In$_{8}$Rh$_{4}$Ir$_{2}$SrBa (P2/m); PET-OMat-S (machine-learned potential); B$_{0}$ 67 GPa
cesium potassium osmium oxide (Cs$_{2}$K$_{2}$OsO$_{4}$) (C2/m), (010) surface plane, 6.4 Å thick; HSE; E$_{surf}$ 0.35 J m-2
Ti$_{4}$NiZn intermetallic (P4/mmm); PET-OMat-S (machine-learned potential); E$_{f}$ -0.24 eV/atom
Pb$_{7}$S$_{5}$Se$_{2}$ (Cm); GGA-PBEsol; length of lattice vector a 7.293 Å; cell length b 12.64 Å; unit cell dimension c 24.21 Å
Cd3Se2Te (Imm2), (010) surface, 19.8 Å film; HSE; computed bandgap energy 1.60 eV
Y3PtAuAgIn3 (P3), neutral H interstitial, 27-atom cell; HSE; DOS within ~0.4 eV of E$_{F}$ 0.288 states/eV per atom
TaMn$_{2}$Ga intermetallic (Fm$\bar{3}$m); r²SCAN; DOS within ~0.4 eV of E$_{F}$ 0.578 states/eV per atom; degree of spin polarisation around E$_{F}$ -1.91 %; maximum local spin moment 3.169 μ_B
cobalt aluminum germanide (Co$_{6}$AlGe) (P4/mmm), $\mathrm{V_{Co}}^{0}$ (site 3 of 3), supercell of 32 atoms; vdW-DF-C09; DOS within ~0.4 eV of E$_{F}$ 1.272 states/eV per atom; degree of spin polarisation around E$_{F}$ -62.30 %; net spin magnetic moment per cell 28.03 μ_B; maximum local spin moment 1.632 μ_B
ordered GeTe₀.₅S₀.₅Se (#4); PET-MAD-S 1.6+D3(BJ) (machine-learned potential); average volume per atom 28.4 Å³ per atom
Sn$_{5}$TeSe$_{5}$ (P$\bar{1}$); optPBE-vdW; DOS within ~0.4 eV of E$_{F}$ 0.441 states/eV per atom
Mg$_{2}$RhIn$_{3}$ intermetallic (Pmma); DFT-LDA; DOS within ~0.4 eV of E$_{F}$ 0.349 states/eV per atom
Rb$_{2}$SiAs$_{2}$ (Ibam), $\mathrm{Si_{i}}^{0}$, 30 atoms per supercell, pure elements as reference; r²SCAN; formation enthalpy 1.95 eV